Calculated properties

Crystal & Space group & Case & Functional & Remark & Result \\
\hline
Zr$_{3}$P & Pnma, No. 62 & (201) facet & PBEsol & - & specific surface energy 1.95 J/m^2 \\
hexagonal BN(0001) on top of cubic CeO$_{2}$(111) & - & - & r2SCAN+rVV10 & - & separation work 0.377 J/m^2; minimum interfacial distance 1.55 Å; interface dipole barrier 0.739 eV \\
cubic BaSnO$_{3}$(100) covered by hexagonal Ru(10$\bar{1}$0) & - & - & r2SCAN+rVV10 with HSE06 band edges & this method failed a lab check: a barrier's change between two metals on one substrate & barrier height Φ$_{Bn}$ -0.119 eV; barrier height Φ$_{Bp}$ 2.70 eV \\
Pm-3m KMgF3(100) on Fm-3m CaS(100) & - & - & r2SCAN+rVV10 & - & separation work 1.06 J/m^2; minimum interfacial distance 2.51 Å; interface dipole barrier -0.419 eV \\
cubic BaF$_{2}$(110) on top of trigonal SiO$_{2}$(01$\bar{1}$1) & - & - & r2SCAN+rVV10 with HSE06 band edges & - & valence band step from the substrate to the film 1.29 eV; conduction band step from the substrate to the film 2.26 eV \\
Cm B4C(010) on I4/mmm Rb2CaH4(001) & - & - & r2SCAN+rVV10 with HSE06 band edges & - & valence band step from the substrate to the film 1.62 eV; conduction band step from the substrate to the film 0.975 eV \\
cubic TaIr$_{3}$(100) on top of orthorhombic CaZrO$_{3}$(010) & - & - & r2SCAN+rVV10 & this method failed a lab check: work of separation & separation work 2.97 J/m^2 \\
cubic ScPt$_{3}$(100) on top of rhombohedral CsGeI$_{3}$(11$\bar{2}$0) & - & - & r2SCAN+rVV10 & - & minimum interfacial distance 2.31 Å; interface dipole barrier -0.469 eV \\